the gas-phase protolysis IrF6 + CH3CH(CH3)OH → Ir(CH3CH(CH3)O)F5 + HF; ωB97X-D3(BJ); Ir-O distance (new bond in the first product) 1.84 Å; Ir-O Mayer bond order (new bond in the first product) 1.16; Hirshfeld charge on the Ir in the first product 0.80 e; H-F distance (new bond in the second product) 0.93 Å; H-F Mayer bond order (new bond in the second product) 0.97